Calculated properties

r²SCAN+rVV10 run on TlInCdGeSe4 [No. 23] finished: cell volume per atom = 26.8 Å³ per atom